CoPd5 in P-62m, +2.25% biaxial strain in the (10-10) plane, other dimensions held by MS-B86bl (remark: doubtful: the cells may be in different spin or electronic states, so their differences needn't come from the stated change) -> magnetic moment 0.66 μB per atom
Ti$_{3}$Mg$_{2}$ in R-3m, (0001) in-plane biaxial strain of -2.4%, no out-of-plane cell relaxation by PBEsol -> magnetic moment 0.36 μB per atom